Computed values

Calculations on sodium metaantimonite (Pca2<sub>1</sub>, no. 29) (gap: G0W0) with derived from HSE06, and from the Bethe-Salpeter equation (on r²SCAN's bands, from G0W0's gap), with any spin-orbit correction yield a spin-orbit-corrected transition energy of the lowest dipole-allowed exciton of 4.40 eV.
With derived from HSE06, and from the Bethe-Salpeter equation (on r²SCAN's bands, from G0W0's gap), with any spin-orbit correction, we obtain for HfTiSn<sub>2</sub>O<sub>6</sub> (R3m, no. 160) (gap: G0W0) a spin-orbit-corrected transition energy of the lowest dipole-allowed exciton of 3.30 eV.
Calculations on Nd2AlTiO5N (P21/m) (gap: G0W0) with derived from HSE06, and from the Bethe-Salpeter equation (on r²SCAN's bands, from G0W0's gap), with any spin-orbit correction yield a spin-orbit-corrected transition energy of the lowest dipole-allowed exciton of 3.33 eV.
Calculations on NaMgScSe3 (R3m) (gap: G0W0) with the Bethe-Salpeter equation (on r²SCAN's bands, from G0W0's gap), with any spin-orbit correction yield a spin-orbit-corrected transition energy of the lowest dipole-allowed exciton of 3.42 eV.
Calculations on TiTe3O8 (Ia-3) (gap: G0W0) with derived from HSE06+D3, and from the Bethe-Salpeter equation (on r²SCAN's bands, from G0W0's gap), with any spin-orbit correction yield a spin-orbit-corrected transition energy of the lowest dipole-allowed exciton of 4.06 eV.
With derived from HSE06, and from the Bethe-Salpeter equation (on r²SCAN's bands, from G0W0's gap), with any spin-orbit correction, we obtain for RbTeO3 (I4mm) (gap: G0W0) a spin-orbit-corrected transition energy of the lowest dipole-allowed exciton of 2.58 eV.